Calculated properties

Compound; Case; Functional; Remark; Result
(100) surface of θ (C2/m) Al2O3; with water at a chemical potential of -1.5 eV from a free molecule's energy at 0 K, lowest termination found; r²SCAN+rVV10; not checked against measurements; "surface energy 1.00 J/m²; water coverage 0 H2O per nm²"
(100) surface of antipolar orthorhombic (Pbca) Hf0.5Zr0.5O2; long axis a, with water at a chemical potential of -1.5 eV from a free molecule's energy at 0 K, lowest termination found; r²SCAN+rVV10; this method missed its lab check; surface energy 1.72 J/m²
monoclinic HfO2 (P21/c) (010) surface; with water at a chemical potential of -1.5 eV from a free molecule's energy at 0 K, lowest termination found; r²SCAN+rVV10; this method missed its lab check; surface energy 1.65 J/m²
(110) surface of rutile (P42/mnm) TiO2; with water at a chemical potential of -1.0 eV from a free molecule's energy at 0 K, lowest termination found; r²SCAN+rVV10; this method missed its lab check; surface energy 0.71 J/m²
(001) surface of α-PbO2-type (Pbcn) SnO2; bare, lowest termination found; r²SCAN+rVV10; not checked against measurements; surface energy 1.94 J/m²
(100) surface of cubic (fluorite, Fm-3m) CeO2; bare, lowest termination found; r²SCAN+rVV10; not checked against measurements; surface energy 1.93 J/m²
(011) surface of non-polar orthorhombic (Pbcn) ZrO2; with water at a chemical potential of -1.5 eV from a free molecule's energy at 0 K, lowest termination found; r²SCAN+rVV10; "this method missed its lab check; the Pbcn crystal isn't quite a minimum"; surface energy 1.66 J/m²
(11-20) surface of wurtzite (P63mc) AlN; bare, lowest termination found; r²SCAN+rVV10; not checked against measurements; surface energy 2.74 J/m²